crystal & space group & case & method & remark & result \\
\hline
Ga$_2$In$_5$P$_7$ & #1 & substitutional Pb impurity at the In site (PbIn) (site 3 of 5), substituted fraction x = 1/10 & DFT (PBEsol) & - & substitution energy E$_{sub}$ 1.5 eV \\
double perovskite NbCoSr$_2$O$_6$ & #225 & - & DD-PBE0 & - & calculated maximum bandgap in the neighbourhood of the Fermi energy 3.244 eV; calculated E$_{LUMO}$ − E$_{HOMO}$ 3.244 eV \\
Al$_4$Cu$_3$Pt$_2$ & #10 & - & r²SCAN+SOC & - & average DOS within approximately ±0.4 eV of the Fermi level 0.335 states/eV per atom \\
Sn$_3$AgRh$_4$La$_2$ & #21 & substitutional Pb impurity at the Sn site (PbSn) (8-fold site), substituted fraction x = 1/9 & r²SCAN+SOC & - & average DOS within approximately ±0.4 eV of the Fermi level 0.546 states/eV per atom \\
Mo$_2$Ba$_4$SO$_7$ & #12 & - & SOGGA & - & average DOS within approximately ±0.4 eV of the Fermi level 0.415 states/eV per atom \\
Zr2NbCN2 & I4/mmm & - & optB88-vdW & - & average DOS within approximately ±0.4 eV of the Fermi level 0.316 states/eV per atom \\
NiBaSi & #64 & (001) face, slab thickness = 7.5 Å & hybrid DFT (HSE06) & - & calculated VBM–CBM gap 0.0 eV \\
HfTi4C2N3 & I4mm & (110) surface, 8.6 Å film & SevenNet-l3i5 (machine-learned potential) & - & surface formation energy 1.6 J m⁻² \\
ZrSSe & #10 & atomically thin sheet, 2L & rVV10 & - & m$_e$* 0.40 m_e \\
Ba2LuBiO6 & R-3 & Zr substituting for Bi, 1 in 4 & DFT (r2SCAN) & - & total spin moment m$_s$ of the cell 1 μB; highest spin magnetic moment among all atomic sites 0.115 μB \\
InLa$_3$O$_3$ & #12 & neutral O monovacancy (VO) (site 3 of 3), calculated in a cell of 28 atoms & hybrid DFT (HSE06) & doubtful & average DOS within approximately ±0.4 eV of the Fermi level 0.203 states/eV per atom \\
Y2Ir3Ga & R-3m & neutral Ir-on-Y antisite, 48-atom cell & r²SCAN+SOC & - & average DOS within approximately ±0.4 eV of the Fermi level 0.690 states/eV per atom \\
stannite ZnCu$_2$SiTe$_4$ & - & substitutional Co impurity at the Zn site (CoZn), substituted fraction x = 1/4 & DFT (PBEsol) & doubtful: the moment doesn't fit the electron count, so bands are partly filled on this k-mesh & total spin moment m$_s$ of the cell 2.538 μB; highest spin magnetic moment among all atomic sites 1.742 μB \\
Lu4SnGeTe2 & I-4 & - & hybrid DFT (HSE06) & doubtful: the cell and its end members may not have kept one structure & mixing enthalpy with respect to I$\bar{4}$2d Lu$_2$GeTe and I$\bar{4}$2d Lu$_2$SnTe 0.418 meV atom⁻¹ \\
ZnCa$_2$SrN & #47 & - & DFT (PBEsol) & - & average DOS within approximately ±0.4 eV of the Fermi level 0.703 states/eV per atom \\
strontium arsenide & #12 & substitutional Ge impurity at the As site (GeAs), substituted fraction x = 1/14 & DFT (r2SCAN) & - & total spin moment m$_s$ of the cell 1 μB; highest spin magnetic moment among all atomic sites 0.447 μB \\